Relaxed structures from a DFT study of one Ca atom on free-standing monolayer 1H-NbS2 with one S vacancy in the upper face

They can include metastable forms and reference structures, such as a clean host or a free molecule. Learned potentials proposed many of the starting structures, and made any amorphous part.

A slab (CaNb16S31), relaxed in rev-vdW-DF2:
48
Lattice="13.3287 0 0 -6.6643 11.543 0 0 0 17" pbc="T T F"
S 3.43 0.005 6.372
S -1.696 2.97 6.393
S 1.715 2.978 6.376
S -4.943 8.603 6.389
S 4.938 8.589 6.389
S 3.242 11.536 6.385
S 6.668 0.015 6.534
S 5.037 2.916 6.5
S 8.318 2.911 6.524
S -0.005 5.784 6.468
S 3.339 5.776 6.532
S 6.675 5.759 6.518
S -1.661 8.653 6.473
S 1.665 8.657 6.473
S 0.041 0.037 6.633
S 9.982 5.77 6.562
Nb 11.545 1.019 7.814
Nb 1.831 1.061 7.846
Nb 6.652 9.505 7.803
Nb 0.02 3.831 7.986
Nb 3.325 9.626 8.002
Nb -3.341 9.654 7.982
Nb 4.983 1.01 8.056
Nb 8.361 0.98 8.067
Nb 3.357 3.822 8.06
Nb 10.003 3.796 8.088
Nb 6.669 3.862 8.102
Nb -1.625 6.75 8.068
Nb 5.023 6.748 8.065
Nb 1.633 6.751 8.057
Nb 8.285 6.766 8.084
Nb 0.008 9.587 8.055
S 3.248 0.008 9.558
S 6.66 0.007 9.599
S 10.062 0.003 9.601
S -1.566 2.757 9.568
S 1.627 2.817 9.56
S 0.003 5.719 9.617
S -3.332 5.78 9.614
S 3.33 5.775 9.604
S -1.715 8.695 9.607
S 1.701 8.68 9.616
S 5.029 8.722 9.589
S -5.067 8.819 9.56
S 4.996 2.89 9.651
S 8.338 2.887 9.658
S 6.666 5.79 9.661
Ca 5.828 11.059 10.628

A slab (CaNb16S31), relaxed in rev-vdW-DF2:
48
Lattice="13.3287 0 0 -6.6643 11.543 0 0 0 17" pbc="T T F"
S 3.408 0.007 6.391
S 9.912 0.012 6.395
S -1.703 2.995 6.387
S 1.7 2.998 6.391
S -4.95 8.596 6.37
S 4.945 8.594 6.375
S 5.018 2.91 6.519
S 8.304 2.912 6.525
S 6.66 5.749 6.5
S -3.341 5.788 6.534
S 0.002 5.8 6.474
S 3.335 5.791 6.533
S -1.658 8.684 6.474
S 1.655 8.685 6.47
S 6.661 0.043 6.564
S 6.655 11.515 6.634
Nb 1.76 1.058 7.806
Nb 11.56 1.064 7.815
Nb 6.664 9.452 7.842
Nb -0.006 3.877 8.002
Nb -3.366 9.636 7.984
Nb 3.361 9.639 7.986
Nb 4.948 1.014 8.086
Nb 8.381 1.012 8.089
Nb 3.336 3.846 8.066
Nb 9.995 3.841 8.067
Nb 6.657 3.865 8.104
Nb 8.284 6.75 8.057
Nb -1.634 6.772 8.056
Nb 1.638 6.781 8.058
Nb 5.038 6.752 8.06
Nb 0.007 9.605 8.07
S 3.159 0.006 9.562
S 6.661 0.024 9.615
S 10.163 0.005 9.568
S -1.634 2.857 9.6
S 1.629 2.856 9.591
S -3.338 5.8 9.6
S 0 5.758 9.615
S 3.332 5.8 9.604
S -1.721 8.709 9.609
S 1.716 8.71 9.617
S -5.045 8.754 9.559
S 5.042 8.754 9.559
S 4.986 2.903 9.663
S 8.336 2.907 9.66
S 6.662 5.799 9.653
Ca 0.003 0.998 10.63

A slab (CaNb16S31), relaxed in rev-vdW-DF2:
48
Lattice="13.3287 0 0 -6.6643 11.543 0 0 0 17" pbc="T T F"
Ca 5.274 10.748 6.189
S 9.915 0.048 7.549
S 3.379 0.029 7.608
S -1.66 2.922 7.564
S 1.706 2.924 7.61
S 5.017 2.908 7.612
S 8.316 2.919 7.607
S -3.33 5.786 7.631
S 0.022 5.764 7.616
S 6.675 5.761 7.605
S 4.991 8.582 7.558
S -4.972 8.662 7.571
S -1.668 8.689 7.622
S 1.675 8.667 7.601
S 6.657 0.037 7.651
S 3.355 5.761 7.656
S 0.053 0.042 8.208
Nb 4.989 1.033 9.213
Nb 8.345 1.019 9.194
Nb 1.923 1.112 9.238
Nb 11.459 1.124 9.201
Nb 0.009 3.842 9.181
Nb 3.377 3.819 9.216
Nb 9.992 3.826 9.172
Nb 6.66 3.861 9.187
Nb -1.637 6.749 9.176
Nb 5.049 6.732 9.2
Nb 1.671 6.755 9.189
Nb 8.297 6.754 9.175
Nb 6.697 9.382 9.209
Nb -3.335 9.646 9.185
Nb 0.025 9.628 9.186
Nb 3.326 9.634 9.156
S 6.679 0.021 10.736
S -3.329 5.784 10.71
S 0.011 5.772 10.745
S 3.349 5.788 10.739
S -1.662 8.675 10.74
S 1.698 8.682 10.739
S -1.652 2.914 10.781
S 1.664 2.931 10.807
S 5.035 2.917 10.794
S 8.335 2.917 10.755
S 6.685 5.774 10.762
S -4.971 8.667 10.784
S 4.984 8.682 10.755
S -3.293 11.535 10.81
S 3.337 11.54 10.755

A slab (CaNb16S31), relaxed in rev-vdW-DF2:
48
Lattice="13.3287 0 0 -6.6643 11.543 0 0 0 17" pbc="T T F"
Ca 0 1.622 6.19
S 11.587 2.958 7.546
S 3.347 0.002 7.569
S 6.659 0.016 7.629
S 9.975 0.003 7.561
S 5.019 2.908 7.602
S 8.3 2.908 7.605
S 1.733 2.956 7.556
S 0.002 5.785 7.599
S 6.66 5.771 7.611
S 9.967 5.786 7.649
S 4.992 8.63 7.608
S 8.334 8.629 7.606
S -1.689 8.669 7.62
S 1.69 8.668 7.613
S 3.358 5.783 7.653
S 6.66 11.501 8.211
Nb 4.97 1.006 9.172
Nb 8.353 1.001 9.169
Nb 1.894 1.078 9.207
Nb 11.426 1.083 9.199
Nb 3.365 3.83 9.197
Nb 9.961 3.832 9.191
Nb -0.01 3.871 9.154
Nb 6.657 3.871 9.184
Nb -1.655 6.734 9.184
Nb 1.656 6.746 9.187
Nb 5.05 6.737 9.213
Nb 8.27 6.733 9.211
Nb 6.668 9.346 9.239
Nb -3.351 9.634 9.183
Nb 0.008 9.611 9.173
Nb 3.347 9.64 9.179
S 6.661 0.017 10.708
S 0.001 5.757 10.736
S 3.331 5.775 10.736
S 9.992 5.774 10.733
S -1.673 8.671 10.738
S 1.677 8.674 10.744
S 9.984 0 10.779
S -1.655 2.91 10.752
S 1.643 2.912 10.753
S 5.013 2.893 10.76
S 8.312 2.892 10.752
S 6.662 5.75 10.791
S -4.965 8.653 10.81
S 4.963 8.662 10.807
S -3.32 11.54 10.782

A slab (CaNb16S31), relaxed in rev-vdW-DF2:
48
Lattice="13.3287 0 0 -6.6643 11.543 0 0 0 17" pbc="T T F"
S 2.911 2.097 5.638
S -3.157 10.28 6.101
Nb 4.052 0.703 7.04
Ca 0.844 2.8 7.127
S 8.035 8.465 7.38
S -1.394 8.405 7.566
S 4.782 8.564 7.631
S 9.823 0.135 7.786
S 9.929 5.725 7.814
S 1.636 8.604 7.803
S 6.401 0.153 7.903
S 8.214 2.982 7.938
S 6.551 5.729 7.864
S -1.732 3.004 7.994
S 0.023 5.578 8.008
S 3.196 5.664 7.972
S 4.924 2.959 8.139
S 0.046 0.222 8.24
Nb -3.363 9.361 8.519
Nb 6.478 9.543 8.97
S 3.079 0.179 9.165
Nb 8.253 6.778 9.284
Nb -0.023 9.622 9.292
Nb 3.255 9.693 9.313
Nb 11.398 1 9.362
Nb -1.76 6.74 9.36
Nb 4.935 6.795 9.404
Nb 8.232 1.058 9.466
Nb 9.876 3.947 9.519
Nb 1.608 6.801 9.509
Nb 6.633 3.966 9.586
Nb 3.431 4.074 9.758
Nb 5.145 1.187 9.867
S 1.519 2.706 9.886
Nb -0.387 4.1 9.941
S -5.005 8.991 10.438
S -1.933 8.88 10.596
S 5.046 8.843 10.806
S 1.604 8.782 10.942
S 9.909 0.009 10.964
S 9.874 5.942 10.959
S 6.664 5.994 10.995
S 8.274 2.935 11.096
S 0.002 11.457 11.108
S 11.453 2.757 11.182
S 3.313 5.997 11.152
S -0.137 6.06 11.203
S 5.011 3.06 11.362

A slab (CaNb16S31), relaxed in rev-vdW-DF2:
48
Lattice="13.3287 0 0 -6.6643 11.543 0 0 0 17" pbc="T T F"
S -1.66 2.886 6.245
S 1.639 2.887 6.244
S 5.008 2.869 6.237
S 8.306 2.868 6.244
S 6.657 5.726 6.204
S -4.971 8.63 6.188
S 4.959 8.638 6.191
S -3.326 11.516 6.214
S 3.316 11.519 6.218
S -0.004 5.733 6.26
S 3.327 5.75 6.261
S 9.987 5.75 6.263
S -1.678 8.647 6.259
S 1.672 8.65 6.254
S -0.008 11.536 6.289
Nb 4.965 0.982 7.825
Nb 8.348 0.979 7.827
Nb 1.889 1.054 7.789
Nb 11.422 1.058 7.797
Nb -0.014 3.847 7.843
Nb 3.36 3.806 7.8
Nb 6.652 3.848 7.813
Nb 9.955 3.808 7.805
Nb -1.66 6.71 7.813
Nb 1.652 6.72 7.81
Nb 5.047 6.711 7.783
Nb 8.265 6.707 7.785
Nb 6.664 9.324 7.76
Nb -3.356 9.61 7.815
Nb 0.002 9.588 7.824
Nb 3.343 9.616 7.818
S 6.655 11.478 8.795
S 3.354 5.759 9.344
S 9.961 5.761 9.348
S 1.729 2.931 9.441
S 5.015 2.884 9.394
S 8.296 2.884 9.392
S 11.582 2.933 9.449
S 6.656 5.747 9.387
S -0.003 5.761 9.399
S -1.693 8.645 9.378
S 1.685 8.644 9.383
S 4.987 8.605 9.388
S 8.33 8.604 9.39
S -3.322 11.52 9.429
S -0.009 11.536 9.368
S 3.306 11.521 9.435
Ca -0.007 1.604 10.812

A slab (CaNb16S31), relaxed in rev-vdW-DF2:
48
Lattice="13.3287 0 0 -6.6643 11.543 0 0 0 17" pbc="T T F"
S -1.638 2.903 6.222
S 1.679 2.921 6.195
S 5.05 2.905 6.207
S 8.35 2.906 6.247
S 6.7 5.762 6.239
S -4.956 8.656 6.219
S 4.998 8.67 6.247
S -3.277 11.523 6.191
S 3.35 11.528 6.248
S 6.694 0.009 6.266
S -3.315 5.772 6.293
S 0.025 5.761 6.258
S 3.363 5.777 6.263
S -1.647 8.663 6.263
S 1.713 8.671 6.263
Nb 5.005 1.022 7.788
Nb 8.36 1.008 7.809
Nb 1.939 1.101 7.763
Nb 11.473 1.113 7.802
Nb 0.023 3.829 7.821
Nb 3.392 3.808 7.786
Nb 6.674 3.849 7.815
Nb 10.006 3.815 7.831
Nb -1.623 6.738 7.827
Nb 1.686 6.744 7.813
Nb 5.064 6.721 7.802
Nb 8.31 6.742 7.828
Nb 6.711 9.369 7.794
Nb -3.321 9.635 7.818
Nb 0.039 9.616 7.817
Nb 3.341 9.623 7.847
S 0.068 0.031 8.785
S 3.369 5.75 9.346
S 3.395 0.018 9.394
S 6.671 0.026 9.351
S -1.645 2.911 9.439
S 1.722 2.913 9.391
S 5.031 2.896 9.39
S 8.33 2.908 9.396
S 6.689 5.749 9.397
S -3.315 5.774 9.371
S 0.037 5.753 9.386
S -4.958 8.65 9.432
S 5.005 8.569 9.444
S -1.654 8.678 9.381
S 1.689 8.655 9.402
S 9.929 0.037 9.454
Ca 5.293 10.738 10.809

A slab (CaNb16S31), relaxed in rev-vdW-DF2:
48
Lattice="13.3287 0 0 -6.6643 11.543 0 0 0 17" pbc="T T F"
Ca 0.289 1.106 6.176
S -3.82 11.267 6.531
S 1.708 3.142 7.092
S 11.662 2.824 7.225
S 9.943 5.714 7.245
S -0.016 5.825 7.236
S 8.191 8.582 7.193
S -1.628 8.698 7.244
S 9.927 0.017 7.341
S 6.585 5.714 7.314
S 3.347 5.848 7.297
S 1.633 8.733 7.335
S 4.938 8.698 7.269
S 8.206 2.834 7.384
S 6.478 0.085 7.682
S 4.784 2.566 7.699
Nb 2.757 1.191 8.322
Nb -3.415 9.596 8.604
S 0.38 0.266 8.787
Nb 9.941 3.826 8.838
Nb -0.013 3.911 8.773
Nb -1.719 6.703 8.789
Nb 8.308 6.697 8.814
Nb 6.574 9.456 8.847
Nb 11.449 0.99 8.942
Nb 1.63 6.787 8.852
Nb 4.992 6.765 8.889
Nb 3.326 9.639 8.924
Nb 8.323 0.995 9.024
Nb 6.586 3.883 8.96
Nb 3.302 4.114 8.964
Nb 0.019 9.599 8.971
Nb 5.331 1.185 9.755
S 1.706 2.792 10.198
S -4.978 8.699 10.321
S -1.788 8.661 10.326
S -3.292 11.461 10.265
S -1.634 2.912 10.392
S -0.041 5.766 10.368
S 6.675 5.847 10.448
S 9.972 5.76 10.373
S 8.319 2.946 10.502
S 3.292 5.919 10.513
S 1.669 8.624 10.491
S 5.017 8.695 10.49
S 10.025 0 10.562
S 4.983 3.223 10.824
S 0.229 11.343 10.808

A slab (Nb16S31), relaxed in rev-vdW-DF2:
47
Lattice="13.3287 0 0 -6.6643 11.543 0 0 0 17" pbc="T T F"
S 6.674 0.011 6.949
S -1.64 2.898 6.915
S 1.662 2.886 6.918
S 5.023 2.905 6.89
S 8.322 2.909 6.891
S -3.321 5.784 6.949
S 0.012 5.755 6.922
S 3.344 5.782 6.945
S 6.675 5.767 6.889
S -4.981 8.685 6.921
S -1.675 8.68 6.924
S 1.701 8.681 6.922
S 5.011 8.687 6.918
S -3.332 11.541 6.921
S 3.35 11.541 6.915
Nb 4.996 1.028 8.483
Nb 8.36 1.032 8.479
Nb 1.909 1.098 8.548
Nb 11.449 1.103 8.53
Nb 0.017 3.837 8.508
Nb 3.382 3.815 8.479
Nb 9.966 3.813 8.479
Nb 6.671 3.862 8.479
Nb 5.067 6.732 8.479
Nb 8.287 6.728 8.483
Nb -1.628 6.752 8.483
Nb 1.661 6.754 8.481
Nb 6.683 9.368 8.548
Nb -3.326 9.633 8.509
Nb 0.018 9.603 8.483
Nb 3.365 9.636 8.508
S 0.008 0.013 9.485
S 6.676 0.016 10.013
S -3.325 5.78 10.014
S 3.348 5.78 10.012
S 3.397 0.011 10.111
S 9.956 0.014 10.099
S -1.683 2.94 10.099
S 1.706 2.942 10.109
S 5.03 2.911 10.07
S 8.315 2.912 10.068
S 0.013 5.77 10.056
S 6.673 5.758 10.07
S -4.96 8.622 10.111
S 4.985 8.621 10.109
S -1.662 8.672 10.058
S 1.69 8.673 10.056
